{"compound": "Pt5 S3 Se5 Te2", "space_group": "P3m1", "system": "at 6 GPa", "method": "r2SCAN+D3(BJ)", "calculated Eg [eV]": 0.00}
{"compound": "intermetallic LaAu₂ZnCd", "space_group": "F222", "method": "LDA", "calculated Eg [eV]": 0.00}